Relaxed structures from a DFT study of interstitial He at the Si core of the 90° Shockley partial in SiC (F-43m)

They can include metastable forms and reference structures, such as a clean host or a free molecule. Learned potentials proposed many of the starting structures, and made any amorphous part.

The defect in the dipole's cell (C288HeSi288, charge +2), relaxed in r2SCAN:
577
Lattice="15.0888 -15.1411 0.0158 16.9147 15.1411 -0.0209 0 0 12.3218" pbc="T T T"
C 15.709 -12.927 0.014
Si 17.452 -12.282 0.017
C 12.055 -10.418 0.013
C 17.393 -10.396 0.01
Si 13.835 -9.781 0.011
C 8.444 -7.887 0.022
Si 10.242 -7.253 0.009
C 20.926 -5.376 0.004
Si 22.7 -4.782 0.02
Si 6.6 -4.705 0.02
C 22.753 -2.899 0.021
C 27.847 -2.916 0.008
C 6.527 -2.809 0.021
Si 2.873 -2.199 0.02
C 2.623 -0.309 0.041
Si 0.811 0.322 0.009
Si 6.042 0.364 0.032
C 27.269 2.156 0.007
Si 29.043 2.826 -0.004
Si 12.826 2.905 -0.005
C 18.152 4.734 -0.002
C 23.548 4.68 0.03
C 12.866 4.766 0.001
Si 25.351 5.324 0.007
Si 14.631 5.382 -0.001
Si 19.95 5.354 0.004
C 9.339 7.246 -0.005
C 14.636 7.256 0.004
C 19.966 7.252 0.003
Si 11.104 7.858 0.017
Si 16.401 7.889 -0.001
Si 21.755 7.883 0.01
C 11.082 9.717 0.046
C 16.364 9.775 -0.003
C 21.732 9.787 0.001
Si 12.828 10.357 0.005
Si 18.127 10.408 -0.004
C 18.032 12.298 -0.01
Si 14.472 12.907 -0.015
Si 10.916 0.504 0.127
Si 23.544 2.754 0.065
Si 24.524 -2.322 0.169
C 25.057 -0.5 0.606
Si 8.815 0.512 1.163
C 26.591 -0.494 1.317
C 13.054 -12.937 1.55
C 20.029 -10.364 1.534
Si 16.502 -9.769 1.55
C 11.132 -7.893 1.55
C 16.49 -7.883 1.545
C 21.774 -7.875 1.537
Si 12.931 -7.261 1.547
Si 23.544 -7.286 1.547
Si 18.259 -7.246 1.543
C 12.97 -5.358 1.543
C 18.291 -5.365 1.54
Si 9.37 -4.673 1.513
Si 14.775 -4.734 1.541
Si 20.066 -4.748 1.543
C 20.148 -2.866 1.535
C 14.883 -2.839 1.538
C 9.415 -2.736 1.455
Si 11.343 -2.16 1.516
Si 16.701 -2.204 1.532
C 22.169 -0.38 1.486
C 16.939 -0.317 1.515
Si 13.51 0.33 1.539
Si 18.765 0.313 1.492
Si 30.176 0.311 1.516
C 3.26 2.23 1.539
C 13.648 2.22 1.532
C 18.959 2.201 1.524
C 8.447 2.323 1.469
Si 20.796 2.805 1.531
Si 4.975 2.91 1.521
Si 15.429 2.854 1.533
Si 10.198 2.957 1.516
C 15.494 4.738 1.538
C 20.845 4.71 1.542
C 26.244 4.663 1.542
C 10.218 4.799 1.534
Si 6.69 5.415 1.508
Si 11.99 5.388 1.539
Si 17.277 5.371 1.538
C 17.291 7.26 1.54
Si 13.749 7.877 1.545
Si 19.072 7.891 1.541
C 13.715 9.751 1.548
C 19.043 9.788 1.538
Si 15.464 10.397 1.537
Si 20.822 10.428 1.54
C 15.374 12.281 1.527
Si 17.112 12.93 1.528
C 16.897 14.821 1.526
Si 14.813 -12.296 1.554
C 14.738 -10.407 1.551
Si 11.131 -9.811 1.554
Si 7.545 -7.239 1.563
C 23.542 -5.442 1.557
C 7.553 -5.301 1.554
Si 25.292 -4.834 1.623
C 3.83 -2.814 1.563
Si 21.924 -2.27 1.55
Si 26.966 -2.329 1.555
Si 5.612 -2.15 1.579
C 5.344 -0.259 1.628
C 11.766 -0.303 1.563
Si 3.482 0.347 1.572
Si 26.269 2.724 1.553
Si 22.654 5.326 1.569
C 11.989 7.246 1.554
C 22.668 7.251 1.552
C 25.263 -2.994 1.714
C 24.383 2.107 1.656
Si 23.919 0.232 1.868
C 9.111 -0.276 2.889
Si 8.604 -2.111 3.023
C 29.281 -0.337 3.013
Si 21.341 0.27 3.016
Si 27.402 0.264 2.964
Si 10.879 0.353 3.043
C 11.016 2.239 3.049
Si 7.569 2.969 3.007
C 7.576 4.813 3.04
C 15.718 -12.926 3.094
Si 17.461 -12.283 3.096
C 12.051 -10.425 3.091
C 17.395 -10.4 3.09
Si 13.833 -9.785 3.09
Si 19.144 -9.752 3.081
C 8.443 -7.887 3.1
C 13.824 -7.889 3.087
C 19.13 -7.883 3.082
Si 15.607 -7.257 3.085
Si 20.893 -7.266 3.079
Si 10.238 -7.243 3.086
C 15.645 -5.365 3.081
C 20.903 -5.412 3.083
C 10.262 -5.311 3.071
Si 22.669 -4.842 3.09
Si 12.086 -4.718 3.08
Si 17.432 -4.734 3.08
Si 6.656 -4.645 3.098
C 22.675 -3.017 3.087
C 27.849 -2.903 3.102
C 12.174 -2.815 3.081
C 17.534 -2.845 3.075
C 6.657 -2.668 3.101
Si 2.874 -2.199 3.096
Si 14.034 -2.2 3.078
Si 19.327 -2.221 3.074
C 2.646 -0.306 3.103
C 14.31 -0.313 3.087
C 19.544 -0.333 3.052
Si 0.828 0.325 3.08
Si 16.119 0.326 3.072
C 16.283 2.213 3.072
C 21.656 2.157 3.095
C 27.244 2.162 3.066
C 5.825 2.353 3.073
Si 18.09 2.844 3.069
Si 29.032 2.816 3.063
Si 12.792 2.863 3.06
C 12.845 4.737 3.077
C 18.158 4.737 3.076
C 23.545 4.681 3.13
Si 25.352 5.322 3.089
Si 9.339 5.411 3.066
Si 14.621 5.369 3.076
Si 19.958 5.359 3.082
C 14.629 7.246 3.083
C 9.338 7.257 3.08
C 19.978 7.266 3.081
Si 11.108 7.853 3.098
Si 16.398 7.885 3.079
Si 21.773 7.903 3.087
C 11.091 9.702 3.128
C 16.363 9.772 3.078
C 21.767 9.831 3.08
Si 12.828 10.361 3.093
Si 18.127 10.407 3.076
C 18.033 12.298 3.07
Si 14.466 12.917 3.057
Si 6.032 0.508 3.215
Si 23.533 2.756 3.186
Si 24.357 -2.346 3.266
C 23.843 -0.513 3.73
Si 8.145 0.542 4.229
C 22.303 -0.501 4.402
C 26.734 -0.381 4.548
C 8.431 2.344 4.543
C 13.039 -12.94 4.625
Si 14.806 -12.3 4.631
C 14.734 -10.41 4.631
C 20.029 -10.355 4.632
Si 11.149 -9.787 4.632
Si 16.5 -9.772 4.628
C 11.141 -7.877 4.626
C 16.488 -7.886 4.626
C 21.777 -7.874 4.621
Si 12.935 -7.255 4.625
Si 18.256 -7.251 4.622
Si 23.546 -7.276 4.635
Si 7.545 -7.239 4.641
C 12.972 -5.355 4.62
C 18.286 -5.373 4.621
C 23.544 -5.426 4.643
C 7.555 -5.3 4.639
Si 20.06 -4.763 4.62
Si 9.372 -4.685 4.622
Si 14.777 -4.735 4.621
C 20.135 -2.89 4.617
C 3.823 -2.823 4.632
C 14.883 -2.841 4.618
C 9.425 -2.749 4.611
Si 21.907 -2.327 4.609
Si 26.96 -2.272 4.632
Si 5.596 -2.151 4.639
Si 11.312 -2.19 4.628
Si 16.701 -2.205 4.616
C 11.608 -0.294 4.626
C 16.933 -0.318 4.616
Si 13.489 0.345 4.61
Si 18.744 0.317 4.599
Si 30.152 0.308 4.572
C 3.26 2.233 4.629
C 13.629 2.222 4.61
C 18.945 2.206 4.614
Si 20.776 2.82 4.619
Si 26.339 2.804 4.639
Si 4.972 2.927 4.615
Si 10.179 2.92 4.563
Si 15.429 2.854 4.609
C 15.489 4.736 4.617
C 20.838 4.721 4.627
C 26.279 4.709 4.624
C 10.214 4.771 4.603
Si 6.694 5.414 4.591
Si 11.981 5.379 4.614
Si 17.277 5.369 4.616
C 11.986 7.237 4.635
C 17.29 7.257 4.619
C 22.665 7.26 4.633
Si 13.748 7.87 4.623
Si 19.072 7.888 4.621
C 13.717 9.742 4.627
C 19.042 9.784 4.616
Si 15.463 10.397 4.616
Si 20.821 10.423 4.618
C 15.371 12.286 4.603
Si 17.11 12.931 4.604
C 16.892 14.823 4.587
Si 25.301 -4.823 4.682
C 25.278 -2.974 4.739
C 5.221 -0.276 4.705
Si 3.433 0.345 4.66
C 24.557 2.141 4.741
Si 22.648 5.339 4.65
Si 24.988 0.258 4.953
C 8.11 -0.246 5.99
Si 21.514 0.26 6.046
Si 8.393 -2.168 6.095
Si 19.338 -2.22 6.149
C 19.631 -0.337 6.099
C 29.363 -0.341 6.128
Si 16.097 0.325 6.148
Si 27.567 0.262 6.082
Si 11.08 0.505 6.148
C 21.688 2.158 6.136
C 11.017 2.308 6.139
Si 12.823 2.9 6.147
Si 7.581 2.96 6.091
C 7.578 4.799 6.131
Si 9.342 5.396 6.142
C 18.032 12.298 6.148
Si 14.471 12.907 6.144
C 15.711 -12.926 6.173
Si 17.453 -12.278 6.176
C 12.054 -10.417 6.174
C 17.394 -10.394 6.17
Si 13.835 -9.781 6.172
Si 19.142 -9.734 6.164
C 8.443 -7.885 6.181
C 13.823 -7.885 6.168
C 19.136 -7.865 6.163
Si 10.241 -7.252 6.168
Si 15.607 -7.256 6.166
Si 20.904 -7.247 6.161
C 15.644 -5.364 6.163
C 20.927 -5.377 6.164
C 10.272 -5.334 6.156
Si 22.7 -4.782 6.181
Si 6.614 -4.69 6.179
Si 12.091 -4.73 6.161
Si 17.433 -4.734 6.161
C 22.753 -2.899 6.182
C 27.846 -2.917 6.168
C 6.557 -2.769 6.179
C 12.189 -2.826 6.157
C 17.537 -2.844 6.157
Si 2.871 -2.197 6.174
Si 14.034 -2.209 6.157
C 2.622 -0.307 6.194
C 14.275 -0.315 6.156
Si 0.807 0.323 6.166
Si 6.025 0.426 6.2
C 16.27 2.212 6.153
C 27.268 2.156 6.167
C 5.872 2.283 6.156
Si 18.081 2.845 6.151
Si 23.544 2.754 6.226
Si 29.043 2.827 6.157
C 18.151 4.735 6.159
C 23.548 4.681 6.191
C 12.848 4.754 6.158
Si 25.351 5.325 6.168
Si 14.626 5.376 6.158
Si 19.951 5.356 6.165
C 9.34 7.243 6.156
C 14.63 7.25 6.164
C 19.969 7.257 6.164
Si 11.104 7.856 6.177
Si 16.399 7.886 6.159
Si 21.76 7.889 6.171
C 11.082 9.715 6.206
C 16.363 9.773 6.157
C 21.741 9.801 6.162
Si 12.828 10.356 6.165
Si 18.127 10.407 6.155
Si 24.524 -2.322 6.33
C 25.057 -0.5 6.767
C 26.591 -0.494 7.478
C 9.41 -2.755 7.636
C 22.171 -0.381 7.647
Si 8.608 0.561 7.552
C 13.053 -12.937 7.709
Si 14.812 -12.296 7.714
C 14.738 -10.407 7.711
C 20.028 -10.356 7.695
Si 11.131 -9.811 7.715
Si 16.502 -9.769 7.71
C 11.13 -7.891 7.711
C 16.491 -7.884 7.706
C 21.775 -7.876 7.698
Si 12.93 -7.261 7.709
Si 23.545 -7.287 7.709
Si 7.543 -7.241 7.724
Si 18.259 -7.247 7.704
C 12.966 -5.355 7.707
C 18.292 -5.367 7.701
C 23.542 -5.444 7.717
C 7.548 -5.302 7.718
Si 9.365 -4.69 7.682
Si 14.774 -4.735 7.704
Si 20.067 -4.75 7.704
C 20.149 -2.867 7.697
C 3.811 -2.821 7.722
C 14.876 -2.839 7.702
Si 21.925 -2.27 7.712
Si 26.966 -2.329 7.716
Si 5.574 -2.176 7.744
Si 11.303 -2.191 7.676
Si 16.698 -2.207 7.695
C 11.608 -0.286 7.693
C 16.927 -0.319 7.68
Si 18.762 0.312 7.654
Si 30.173 0.311 7.674
Si 3.461 0.354 7.726
Si 13.481 0.354 7.691
C 3.258 2.235 7.699
C 13.625 2.227 7.691
C 18.955 2.199 7.685
C 8.427 2.342 7.654
Si 26.269 2.723 7.714
Si 20.795 2.804 7.692
Si 4.968 2.927 7.693
Si 10.202 2.944 7.706
Si 15.425 2.856 7.694
C 15.487 4.737 7.698
C 20.844 4.709 7.703
C 26.243 4.663 7.702
C 10.211 4.781 7.694
Si 22.653 5.325 7.729
Si 6.69 5.416 7.672
Si 11.985 5.382 7.705
Si 17.274 5.369 7.699
C 11.984 7.239 7.714
C 22.666 7.25 7.713
C 17.287 7.258 7.701
Si 13.746 7.873 7.707
Si 19.07 7.888 7.702
C 13.713 9.747 7.708
C 19.039 9.784 7.699
Si 15.462 10.394 7.698
Si 20.817 10.419 7.702
C 15.372 12.279 7.686
Si 17.108 12.929 7.687
C 16.892 14.821 7.682
Si 25.292 -4.835 7.784
C 5.328 -0.253 7.774
C 24.383 2.106 7.817
C 25.264 -2.995 7.875
He 7.36 -1.112 7.877
Si 23.92 0.232 8.029
C 9.113 -0.287 9.13
Si 27.402 0.263 9.125
Si 19.142 -9.751 9.247
C 13.823 -7.889 9.247
C 19.13 -7.883 9.244
Si 15.607 -7.258 9.246
Si 20.892 -7.266 9.241
Si 10.237 -7.245 9.25
C 15.645 -5.366 9.242
C 20.903 -5.413 9.243
C 10.258 -5.314 9.24
Si 12.08 -4.714 9.245
Si 17.432 -4.735 9.241
C 22.676 -3.018 9.248
C 12.155 -2.801 9.243
C 17.534 -2.847 9.235
Si 8.615 -2.163 9.24
Si 14.016 -2.202 9.239
Si 19.327 -2.223 9.234
C 14.244 -0.311 9.243
C 19.543 -0.335 9.211
C 29.281 -0.337 9.174
Si 0.819 0.324 9.236
Si 16.092 0.328 9.227
Si 21.34 0.269 9.176
C 11.012 2.241 9.229
C 16.273 2.211 9.23
C 27.244 2.161 9.227
C 5.814 2.364 9.24
Si 18.085 2.842 9.229
Si 29.032 2.816 9.224
Si 12.791 2.866 9.242
Si 7.556 2.984 9.22
C 12.842 4.737 9.241
C 18.153 4.733 9.236
C 7.574 4.818 9.21
Si 25.351 5.321 9.25
Si 9.339 5.408 9.237
Si 14.619 5.368 9.241
Si 19.954 5.355 9.242
C 14.627 7.244 9.244
C 9.338 7.253 9.239
C 19.973 7.26 9.242
Si 16.396 7.883 9.241
Si 21.768 7.895 9.25
C 16.359 9.769 9.238
C 21.757 9.819 9.242
Si 18.123 10.404 9.238
C 18.025 12.294 9.23
Si 14.466 12.916 9.218
C 15.714 -12.927 9.253
Si 17.457 -12.281 9.26
C 12.051 -10.425 9.252
C 17.394 -10.4 9.251
Si 13.832 -9.785 9.25
C 8.442 -7.889 9.261
Si 22.67 -4.842 9.25
Si 6.643 -4.661 9.271
C 27.849 -2.904 9.263
C 6.63 -2.706 9.285
Si 2.86 -2.201 9.26
C 2.628 -0.307 9.253
Si 10.858 0.367 9.279
C 21.655 2.156 9.255
Si 23.533 2.755 9.347
C 23.544 4.679 9.291
Si 11.107 7.851 9.261
C 11.091 9.7 9.288
Si 12.827 10.359 9.255
Si 24.358 -2.346 9.427
Si 5.981 0.519 9.385
C 23.844 -0.513 9.891
Si 8.1 0.519 10.458
C 22.303 -0.501 10.563
C 26.735 -0.381 10.71
Si 30.153 0.308 10.734
C 8.431 2.327 10.723
C 13.039 -12.94 10.786
Si 14.805 -12.301 10.792
C 14.734 -10.411 10.792
C 20.026 -10.357 10.796
Si 11.149 -9.788 10.793
Si 16.5 -9.773 10.791
C 11.141 -7.879 10.788
C 16.488 -7.887 10.787
C 21.775 -7.872 10.783
Si 12.935 -7.254 10.786
Si 18.256 -7.251 10.784
Si 23.546 -7.277 10.797
Si 7.543 -7.245 10.804
C 12.971 -5.353 10.779
C 18.287 -5.373 10.782
C 23.544 -5.426 10.803
C 7.551 -5.312 10.805
Si 20.06 -4.763 10.781
Si 25.302 -4.823 10.843
Si 9.367 -4.689 10.797
Si 14.776 -4.733 10.78
C 20.135 -2.891 10.777
C 3.804 -2.834 10.794
C 9.418 -2.753 10.81
C 14.88 -2.839 10.773
Si 21.907 -2.327 10.769
Si 26.961 -2.272 10.793
Si 5.571 -2.164 10.806
Si 11.304 -2.164 10.814
Si 16.697 -2.206 10.773
C 11.581 -0.274 10.848
C 16.921 -0.318 10.765
Si 3.414 0.338 10.814
Si 13.434 0.342 10.805
Si 18.737 0.317 10.754
C 3.251 2.23 10.788
C 13.633 2.221 10.776
C 18.942 2.205 10.772
Si 20.774 2.818 10.779
Si 26.339 2.803 10.8
Si 4.965 2.921 10.796
Si 10.191 2.916 10.769
Si 15.424 2.85 10.774
C 15.49 4.735 10.778
C 20.836 4.718 10.787
C 26.279 4.708 10.785
C 10.212 4.772 10.768
Si 22.646 5.335 10.811
Si 6.689 5.417 10.764
Si 11.983 5.378 10.786
Si 17.275 5.366 10.778
C 11.986 7.238 10.797
C 17.287 7.255 10.78
C 22.663 7.255 10.794
Si 13.748 7.871 10.787
Si 19.069 7.884 10.782
C 13.716 9.742 10.788
C 19.035 9.778 10.777
Si 15.462 10.397 10.778
Si 20.811 10.415 10.781
C 15.37 12.285 10.765
Si 17.109 12.93 10.768
C 16.893 14.823 10.75
C 25.279 -2.974 10.899
C 5.17 -0.286 10.852
C 24.557 2.14 10.902
Si 24.989 0.258 11.115
C 7.816 -0.29 12.136
Si 21.513 0.261 12.205
Si 27.568 0.262 12.244
Si 19.141 -9.735 12.328
C 13.824 -7.885 12.328
C 19.135 -7.865 12.325
Si 15.607 -7.255 12.326
Si 20.903 -7.245 12.323
C 15.644 -5.363 12.322
C 10.276 -5.338 12.32
Si 12.093 -4.725 12.322
Si 17.432 -4.732 12.321
C 12.201 -2.829 12.317
C 17.536 -2.843 12.314
Si 8.318 -2.151 12.273
Si 14.039 -2.201 12.316
Si 19.337 -2.219 12.308
C 14.297 -0.316 12.31
C 19.628 -0.337 12.255
C 29.365 -0.34 12.291
Si 16.096 0.325 12.303
C 16.276 2.212 12.313
C 21.687 2.158 12.296
C 5.87 2.258 12.313
C 11.071 2.347 12.31
Si 18.081 2.845 12.312
Si 7.577 2.947 12.276
C 7.575 4.797 12.292
Si 9.34 5.397 12.308
